First-principles data

## SiH4* → SiH3* + H* over Ni-terminated δ-Ni2Si(100) (axes b < a < c) in the presence of 5.7 Cl per nm², 1.05 nm² of surface per periodic cell
harmonic transition-state theory on r2SCAN+rVV10//rev-vdW-DF2 results
remark: the same calculation in rev-vdW-DF2 missed its lab check on clean surfaces' barriers
log10(kf/s⁻¹) at 200 °C: 9.6
log10(kf/s⁻¹) at 300 °C: 10.3
log10(kf/s⁻¹) at 400 °C: 10.7
log10 of the backward rate constant in site⁻¹ s⁻¹ at 300 °C and unit coverages: 8.3
base-10 logarithm of the reaction probability per incident gas molecule at 300 °C, if not blocked by the layer: 0.0

## amorphous indium gallium zinc oxide with an atomic ratio of In:Ga:Zn = 3:2:1, O atom (bonded to 3 In and 1 Zn at 2.11 to 2.32 Å), quenched sample no. 3, free of defects
HSE06 on r2SCAN geometries results
remark: such values missed their lab check; a learned potential made the glass
¹⁷O C_Q: -3.38 MHz

## V_Si with 2 H atoms added, near the interface of Si2N2O on Si(001), in the silicon, 3.5 Å away from interface 1
hybrid DFT (HSE06) results
remark: one site in one model; a broken-symmetry spin state; an unsure charge correction; not checked against measurements
binding energy (positive if bound) relative to 2 separate atoms of interstitial H 8.4 Å into the Si (Fermi level at the VBM of Si): 4.94 eV
binding energy (positive if bound) relative to 2 separate atoms of interstitial H 8.4 Å into the Si (Fermi level at mid-gap of Si): 5.45 eV

## ZrO2 (space group #29), Gd_{Zr}
DD-RSH-CAM results
remark: set by a bond between the host's own atoms, which hardly bind the guest; this method missed its lab check; 4f levels left out
trap level Et − Ev (+/-): 1.46 eV
trap depth Ec − Et (+/-): 5.01 eV

## initially bare α-quartz SiO2(0001), closed by siloxane bridges, after replacing 2.8 O per nm² by S, simulation cell with a 1.44 nm² cross-section parallel to the surface
r2SCAN+rVV10 results
change in vacuum level on surface modification, aligned to the potential in the slab interior: -0.10 eV

## the reaction CHCCH* → CHC* + CH* on Ni/Si-terminated NiSi(111) precovered with 13.0 O per nm², 1.16 nm² cell
harmonic transition-state theory on r2SCAN+rVV10//rev-vdW-DF2 results
remark: the same calculation in rev-vdW-DF2 missed its lab check on clean surfaces' barriers; the surface itself rearranges; the layer rearranges into a lower form than its reference; the layer has a lower arrangement that the search missed; the barrier may be too high, as the path starts above the reactants' lowest state; counts from the reactant's rearranged layer; the top may be too high, as its layer is in a higher form than the reactant's; may include a further rebuilding of the surface
log10(kf/s⁻¹) at 200 °C: -12.3
log10(kf/s⁻¹) at 300 °C: -7.8
log10(kf/s⁻¹) at 400 °C: -4.7

## hexagonal GaN, Pb_{Ga}, charge 0, spin 1/2, about C3v symmetry, nucleus: Ga with 4 N at 1.93 to 1.95 Å, 6.78 Å from the atom with the most spin, mean of 6 alike
hybrid DFT (HSE06) results
remark: the isotropic part lacks core polarization
A_iso(⁶⁹Ga): 7.31 MHz
b(⁶⁹Ga) (axial hf term, A∥ = a + 2b): 0.37 MHz

## hydroxylated monoclinic HfO2(-111) slab carrying 2.3 bridging and 2.3 terminal OH groups per square nanometer, band of the symmetric S-O stretch of O bonded to Hf and S (mixed with the skeletal bend at S bonded to C and three O; one mode per cell) at the reacting site after the step OH* + MeSO3H → O3SMe* + H2O, cell covering 1.3 square nanometres
r2SCAN+rVV10 results
remark: not checked against measurements; the product may have lower forms
IIR per cell (E ⊥ surface): 190 km/mol

## metathesis reaction CoCl2 + Si2H6 → CoHCl + SiH3SiH2Cl in the gas phase
PBE0-D3(BJ)//ωB97X-D3(BJ) results
remark: not checked against measurements
heat of reaction ΔH at 298 K: 68.2 kJ/mol

## Co(iPr-dad)2 adsorbed on Co/Si-terminated CoSi(100) precovered with 15.4 Si per nm², 1.56 nm² cell, iPr-dad: 1,4-diisopropyl-1,4-diazabutadiene
r2SCAN+rVV10//rev-vdW-DF2 results
remark: the same calculation in rev-vdW-DF2 missed its lab check on clean surfaces; the surface itself rearranges; an adsorbed state may be short-lived; the layer is metastable; the slab's lower magnetic state isn't used
adsorption energy (negative values indicate binding): -1.85 eV

## O vacancy with added NH near the a-HfO2/a-InGaZn4O7 interface, 0.6 Å deep in a-InGaZn4O7, measured from interface 1
HISS results
remark: one site in one model; a nearby site is lower; a lower state of another sort isn't counted; includes a wider rearrangement of the stack; a lower structure may be missing; the passivant doesn't stay bonded at the defect; an unsure charge correction; its depth differs with its charge; not checked against measurements
passivation energy relative to N2 and H2 molecular reservoirs (negative = exothermic), EF at midgap of amorphous InGaZn4O7: -2.18 eV
reaction energy of defect + NH3 → passivated defect + H2 (negative if exothermic), Fermi level at mid-gap of amorphous InGaZn4O7: -0.95 eV

## TaN (space group #225), freestanding 1.1-nm-thick (100)-oriented thin film, 5 atomic layers thick, [001] transport direction, T = 300 K
RPBE on rescaled r2SCAN geometries results
remark: not checked against measurements
ballistic-limit G/W: 14.4 G₀/nm
ballistic Landauer conductance per cross-sectional area G/A: 1.00 ×10¹⁵ S/m²
Sharvin conductance per unit area relative to the bulk value: 0.690
relative conductivity σ/σ_bulk (constant-τ approximation, same τ for both): 0.479

## diffusion of the interstitial C along the coincidence interface of tetragonal WSi2(110) with Ta-terminated WC-type TaN(0001), commensurate 4:9 interface supercell, rotated 0.2°, TaN strained 3.1%/2.3%
RPBE results
remark: the same calculation in r2SCAN missed its lab check; an idealized interface
ΔE_seg (reference: same defect in bulk WSi2, negative = segregation favored): -4.03 eV

## IrO2 (space group #136), vacancy-mediated migration of molybdenum, substitutional on the Ir site, paired with V_Ir
PBEsol on r2SCAN geometries results
remark: not checked against measurements
solute–vacancy binding energy (positive = attractive): 1.60 eV

## YAG (Y3Al5O12) (space group Ia-3d), Ag on Y's site
DD-RSH-CAM results
zero-phonon line for electron capture in charge state -1: 4.34 eV
Franck–Condon shift for electron capture at charge -1: 1.42 eV
⟨ħω⟩ (e⁻ capture, initial q = -1): 65 meV
Huang–Rhys factor S (lower bound, electron capture, q = -1): 21.8
classical nonradiative multiphonon (NMP) barrier for electron capture in charge state -1: 1.51 eV
photoluminescence peak energy for radiative recombination of a conduction-band electron with the defect in charge state -1: 2.92 eV

## MgO (space group Fm-3m), B on Mg's site next to Li on Mg's site, charge -1, spin 1/2, about Cs symmetry, nucleus: O with 5 Mg at 1.96 to 2.05 Å, 2.8 Å from the atom with the most spin, mean of 2 alike
r2SCAN on HSE06 geometries results
quadrupolar coupling constant χ of oxygen-17: 1.59 MHz
integrated spin magnetization in the atom's Voronoi volume: 0.038 electrons